Calculated properties

Task: estimate the ωB97M-V/C-PCM//B3LYP-D4 result for the reaction CH₃C(O)OOH + SiF(OH)(GeH₃)₂ → CH₃COOH + SiF(OH)(GeH₃)(OGeH₃) in aqueous solution (1 M undissociated species in pure water, implicit solvent only) (remark: checked against only a few measurements).
Answer: free energy of reaction ΔGr (T = 25 °C) -473.3 kJ mol⁻¹

Q: What does DLPNO-CCSD(T)/CBS//B3LYP-D4 plus ωB97M-V/SMD solvation give for the aqueous reaction HOOCCOOH + Ge(OH)3(OGe(OH)3) → Ge(OH)3(OC(O)(C(O)(OH))) + Ge(OH)4 (1 M undissociated species in pure water, implicit solvent only) (remark: checked against only a few measurements)?
A: The free energy of reaction ΔGr (T = 25 °C) is 10.3 kJ mol⁻¹.

Q: What does LC-ωPBE-D3(BJ)/SMD//B3LYP-D4 give for the reaction H₂O₂ + SiH₂(OH)₂ → H₂O + SiH(OH)₃ in aqueous solution (1 M undissociated species in pure water, implicit solvent only) (remark: checked against only a few measurements)?
A: The free energy of reaction ΔGr (T = 25 °C) is -449.0 kJ mol⁻¹.

Task: estimate the r2SCAN-D4/SMD//B3LYP-D4 result for the reaction SiF₃(CH₂SiH₃) + NH₂OH → SiH₃(CH₃) + SiF₃(ONH₂) in aqueous solution (1 M undissociated species in pure water, implicit solvent only) (remark: checked against only a few measurements).
Answer: free energy of reaction ΔGr (T = 25 °C) -69.3 kJ mol⁻¹

Task: estimate the PBE0-D3(BJ)/SMD//B3LYP-D4 result for the aqueous reaction H2O + AlCl2(SbH2)(H2O) → AlCl2(OH)(H2O) + SbH3 (undissociated molecules at 1 mol/L in pure water, no explicit solvent) (remark: checked against only a few measurements).
Answer: free energy of reaction ΔGr (T = 25 °C) -68.4 kJ mol⁻¹

Task: estimate the ωB97M-V/SMD//B3LYP-D4 result for the reaction SiHF₂(SiH₃) + S(O)₂(OH)(OOH) → SiHF₂(OSiH₃) + H₂SO₄ in aqueous solution (1 M undissociated species in pure water, implicit solvent only) (remark: checked against only a few measurements).
Answer: free energy of reaction ΔGr (T = 25 °C) -574.3 kJ mol⁻¹ and electronic reaction energy -579.2 kJ mol⁻¹

Task: estimate the LC-ωPBE-D3(BJ)/SMD//B3LYP-D4 result for the solution reaction H₂O + Si(OH)₃(Ge(GeH₃)₃) → Si(OH)₄ + GeH(GeH₃)₃ (solvent: water) (1 M undissociated species in pure water, implicit solvent only) (remark: checked against only a few measurements).
Answer: free energy of reaction ΔGr (T = 25 °C) -88.9 kJ mol⁻¹

Q: What does LC-ωPBE-D3(BJ)/SMD//B3LYP-D4 give for the reaction H₂O₂ + Al(OH)₂(NH₂)(H₂O) → Al(OH)₂(ONH₂)(H₂O) + H₂O in aqueous solution (1 M undissociated species in pure water, implicit solvent only) (remark: checked against only a few measurements)?
A: The free energy of reaction ΔGr (T = 25 °C) is -94.6 kJ mol⁻¹.

Task: estimate the ωB97M-V/SMD//B3LYP-D4 result for the reaction NH₂OH + GeH₂(SiH₃)₂ → GeH(ONH₂)(SiH₃)₂ + H₂ in aqueous solution (1 M undissociated species in pure water, implicit solvent only) (remark: checked against only a few measurements).
Answer: free energy of reaction ΔGr (T = 25 °C) 15.7 kJ mol⁻¹ and electronic reaction energy 18.0 kJ mol⁻¹

Q: What does ωB97M-V/C-PCM//B3LYP-D4 give for the reaction HF + Si(SiH₃)₃(NHSiH₃) → SiF(SiH₃)₃ + SiH₃(NH₂) in aqueous solution (1 M undissociated species in pure water, implicit solvent only) (remark: checked against only a few measurements)?
A: The free energy of reaction ΔGr (T = 25 °C) is -60.0 kJ mol⁻¹.

Q: What does ωB97M-V/C-PCM//B3LYP-D4 give for the reaction H₂O₂ + SiF(OH)(GeH₃)₂ → H₂O + SiF(OH)(GeH₃)(OGeH₃) in aqueous solution (1 M undissociated species in pure water, implicit solvent only) (remark: checked against only a few measurements)?
A: The free energy of reaction ΔGr (T = 25 °C) is -471.9 kJ mol⁻¹.

Q: What does ωB97M-V/SMD//B3LYP-D4 give for the solution-phase reaction H₃PO₄ + Cd(OH)(SH)(H₂O)₂ → P(O)(OH)₂(OCd(OH)(H₂O)₂) + H₂S (solvent: water) (1 M undissociated species in pure water, implicit solvent only) (remark: checked against only a few measurements)?
A: The free energy of reaction ΔGr (T = 25 °C) is -9.9 kJ mol⁻¹ and the electronic reaction energy is -33.8 kJ mol⁻¹.

Task: estimate the LC-ωPBE-D3(BJ)/SMD//B3LYP-D4 result for the reaction H₂O₂ + Ti(OH)(OSiH₃)₃ → Ti(OH)(OOH)(OSiH₃)₂ + SiH₃(OH) in aqueous solution (1 M undissociated species in pure water, implicit solvent only) (remark: checked against only a few measurements).
Answer: free energy of reaction ΔGr (T = 25 °C) 20.4 kJ mol⁻¹

Task: estimate the ωB97M-V/SMD//B3LYP-D4 result for the aqueous reaction HOOCCOOH + Ti(OH)3(OTi(OH)3) → Ti(OH)3(OC(O)(C(O)(OH))) + Ti(OH)4 (1 M undissociated species in pure water, implicit solvent only) (remark: checked against only a few measurements).
Answer: free energy of reaction ΔGr (T = 25 °C) 8.3 kJ mol⁻¹ and electronic reaction energy 20.0 kJ mol⁻¹

Q: What does ωB97M-V/SMD//B3LYP-D4 give for the reaction H₂O₂ + Ge(OH)(OGeH₃)₃ → Ge(OH)(OOH)(OGeH₃)₂ + GeH₃(OH) in aqueous solution (1 M undissociated species in pure water, implicit solvent only) (remark: checked against only a few measurements)?
A: The free energy of reaction ΔGr (T = 25 °C) is 15.3 kJ mol⁻¹ and the electronic reaction energy is 21.5 kJ mol⁻¹.

Q: What does DLPNO-CCSD(T)/CBS//B3LYP-D4 plus ωB97M-V/SMD solvation give for the reaction SiF₃(CH₂CH₃) + H₂O → CH₃(CH₃) + SiF₃(OH) in aqueous solution (1 M undissociated species in pure water, implicit solvent only) (remark: checked against only a few measurements)?
A: The free energy of reaction ΔGr (T = 25 °C) is -93.3 kJ mol⁻¹.

Q: What does DLPNO-CCSD(T)/CBS//B3LYP-D4 plus ωB97M-V/SMD solvation give for the aqueous reaction H3PO4 + Al(OH)2(NHAlF2(H2O))(H2O) → P(O)(OH)2(OAlF2(H2O)) + Al(OH)2(NH2)(H2O) (1 M undissociated species in pure water, implicit solvent only) (remark: checked against only a few measurements)?
A: The free energy of reaction ΔGr (T = 25 °C) is -67.6 kJ mol⁻¹.

Task: estimate the PBE0-D3(BJ)/SMD//B3LYP-D4 result for the aqueous reaction S(O)2(OH)(OOH) + H16Si10 (SMILES [SiH2]1[SiH]2[SiH2][SiH]3[SiH2][SiH]1[SiH2][SiH]([SiH2]2)[SiH2]3) → H16OSi10 (SMILES O1[SiH2][SiH]2[SiH2][SiH]3[SiH2][SiH]1[SiH2][SiH]([SiH2]2)[SiH2]3) + H2SO4 (1 M undissociated species in pure water, implicit solvent only) (remark: checked against only a few measurements).
Answer: free energy of reaction ΔGr (T = 25 °C) -460.4 kJ mol⁻¹

Q: What does r2SCAN-D4/SMD//B3LYP-D4 give for the aqueous reaction H3PO4 + Zn(OH)(TeH)(H2O)2 → Zn(OH)(OP(O)(OH)2)(H2O)2 + TeH2 (1 M undissociated species in pure water, implicit solvent only) (remark: checked against only a few measurements)?
A: The free energy of reaction ΔGr (T = 25 °C) is -2.6 kJ mol⁻¹.